At the PBE level, Hf4N5 (I4/m) (wavelength: 633, thickness: 10) shows a b* (yellowness/blueness) of -8, a chroma √(a*² + b*²) of 11, a solar absorptance αs (flat surface) of 62 %, a visible light transmittance of a 10 nm thick film of 58 % and a spectral bandwidth of optical hyperbolicity of 0.00 eV.
At the r²SCAN level, KZr2CO2 (P-3m1) (wavelength: 633, thickness: 10) shows a b* (yellowness/blueness) of -21, a chroma √(a*² + b*²) of 22, a solar absorptance αs (flat surface) of 54 %, a daylight transmittance at a film thickness of 10 nm of 66 %, a spectral bandwidth of optical hyperbolicity of 1.45 eV and a difference in %R between polarizations (λ = 633 nm) of 31 points.
According to PBEsol, Zr6MoSb2 (P-62m) (wavelength: 633, thickness: 10) has a b* (yellowness/blueness) of 3, a chroma √(a*² + b*²) of 4, a solar absorptance αs (flat surface) of 40 %, a daylight transmittance at a film thickness of 10 nm of 20 %, a spectral bandwidth of optical hyperbolicity of 0.00 eV and a difference in %R between polarizations (λ = 633 nm) of 4 points.
According to PBEsol, Hf2SnC MAX phase (P63/mmc) (wavelength: 800, thickness: 10) has a b* (yellowness/blueness) of -1, a chroma √(a*² + b*²) of 1, a solar absorptance αs (flat surface) of 46 %, a daylight transmittance at a film thickness of 10 nm of 25 %, a spectral bandwidth of optical hyperbolicity of 0.00 eV and a difference in %R between polarizations (λ = 800 nm) of 13 points.
According to r²SCAN, NaHfSe2 (P-3m1) (wavelength: 633, thickness: 10) has a b* (yellowness/blueness) of -16, a chroma √(a*² + b*²) of 20, a solar absorptance αs (flat surface) of 61 %, a visible light transmittance of a 10 nm thick film of 78 % and a spectral bandwidth of optical hyperbolicity of 0.79 eV.
According to PBEsol, CaIn2Te (P4/mmm) (wavelength: 633, thickness: 10) has a b* (yellowness/blueness) of 6, a chroma √(a*² + b*²) of 6, a solar absorptance αs (flat surface) of 34 %, a daylight transmittance at a film thickness of 10 nm of 27 %, a spectral bandwidth of optical hyperbolicity of 1.27 eV and a difference in %R between polarizations (λ = 633 nm) of 14 points.
According to PBEsol, BaTl5 (P6/mmm) (wavelength: 250, thickness: 10) has a b* (yellowness/blueness) of 0.00, a chroma √(a*² + b*²) of 2, a solar absorptance αs (flat surface) of 24 %, a daylight transmittance at a film thickness of 10 nm of 26 %, a spectral bandwidth of optical hyperbolicity of 0.00 eV and a difference in %R between polarizations (λ = 250 nm) of 12 points.
According to PBEsol, SrCaHg2 (Fm-3m) (wavelength: 633, thickness: 10) has a b* (yellowness/blueness) of 6, a chroma √(a*² + b*²) of 6, a solar absorptance αs (flat surface) of 28 %, a daylight transmittance at a film thickness of 10 nm of 43 %, a spectral bandwidth of optical hyperbolicity of 0.00 eV and a difference in %R between polarizations (λ = 633 nm) of 0 points.
At the r²SCAN level, YGeS (P4/nmm) (wavelength: 633, thickness: 10) shows a b* (yellowness/blueness) of 21, a chroma √(a*² + b*²) of 21, a solar absorptance αs (flat surface) of 46 %, a daylight transmittance at a film thickness of 10 nm of 67 %, a spectral bandwidth of optical hyperbolicity of 0.85 eV and a difference in %R between polarizations (λ = 633 nm) of 43 points.
According to PBEsol, Hf2Zr2CN3 (R-3m) (wavelength: 800, thickness: 10) has a b* (yellowness/blueness) of 52, a chroma √(a*² + b*²) of 52, a solar absorptance αs (flat surface) of 26 %, a daylight transmittance at a film thickness of 10 nm of 73 %, a spectral bandwidth of optical hyperbolicity of 0.00 eV and a difference in %R between polarizations (λ = 800 nm) of 2 points.
At the r²SCAN level, Cu16Si11O24 (P-4) (wavelength: 633, thickness: 10) shows a b* (yellowness/blueness) of 22, a chroma √(a*² + b*²) of 22, a solar absorptance αs (flat surface) of 65 %, a daylight transmittance at a film thickness of 10 nm of 63 %, a spectral bandwidth of optical hyperbolicity of 0.69 eV and a difference in %R between polarizations (λ = 633 nm) of 3 points.
At the PBEsol level, Tc5SiB2 (I4/mcm) (wavelength: 633, thickness: 10) shows a b* (yellowness/blueness) of 3, a chroma √(a*² + b*²) of 3, a solar absorptance αs (flat surface) of 34 %, a daylight transmittance at a film thickness of 10 nm of 18 %, a spectral bandwidth of optical hyperbolicity of 0.00 eV and a difference in %R between polarizations (λ = 633 nm) of 10 points.
At the PBEsol level, Zr4P3Te (P-6m2) (wavelength: 633, thickness: 10) shows a b* (yellowness/blueness) of 3, a chroma √(a*² + b*²) of 3, a solar absorptance αs (flat surface) of 46 %, a daylight transmittance at a film thickness of 10 nm of 25 %, a spectral bandwidth of optical hyperbolicity of 0.00 eV and a difference in %R between polarizations (λ = 633 nm) of 9 points.
According to r²SCAN, BaCuAu (P63/mmc) (wavelength: 633, thickness: 10) has a b* (yellowness/blueness) of -1, a chroma √(a*² + b*²) of 7, a solar absorptance αs (flat surface) of 48 %, a daylight transmittance at a film thickness of 10 nm of 40 %, a spectral bandwidth of optical hyperbolicity of 0.00 eV and a difference in %R between polarizations (λ = 633 nm) of 25 points.
According to PBEsol, LiMg4InSn (P4/mmm) (wavelength: 250, thickness: 10) has a b* (yellowness/blueness) of -3, a chroma √(a*² + b*²) of 5, a solar absorptance αs (flat surface) of 37 %, a daylight transmittance at a film thickness of 10 nm of 7 %, a spectral bandwidth of optical hyperbolicity of 0.00 eV and a difference in %R between polarizations (λ = 250 nm) of 0 points.
According to PBEsol, cubic perovskite BaNbO3 (Pm-3m) (wavelength: 633, thickness: 10) has a b* (yellowness/blueness) of 11, a chroma √(a*² + b*²) of 58, a solar absorptance αs (flat surface) of 41 %, a daylight transmittance at a film thickness of 10 nm of 95 %, a spectral bandwidth of optical hyperbolicity of 0.00 eV and a difference in %R between polarizations (λ = 633 nm) of 0 points.